r²SCAN+rVV10 gives a surface N atom (bonded to 5 Ti, and to C of the adsorbate; 0.3 Å above the adsorbate-free surface's top heavy atom) beside intact adsorbed CF3COOH on bare TiN(100) (coverage 0.86 per nm²) (remark: at best metastable, as a reacted form is lower) a smallest bonded N–Ti distance of 2.21 angstrom, a largest bond length d(N–Ti) of 2.49 angstrom and a surface–adsorbate N–C bond length of 1.46 angstrom.